Simulation summary

Compound & Space group & System & Theory & Result \\
\hline
TiAl2 & Cmmm & - & PBE & calculated VBM–CBM gap 0.00 eV \\
antiperovskite Sc3PbB & - & - & PBE & enthalpy of formation -0.53 eV per atom \\
iron trifluoride (FeF3) & Im-3 & element: Fe & r²SCAN & span of ⁵⁷Fe chemical isomer shifts among the iron sites 0.00 mm/s; line separation of the ⁵⁷Fe quadrupole doublet 0.00 mm/s \\
CsH4BO4 & C2 & - & r2SCAN+rVV10 & magnetization M 0.00 μB/atom \\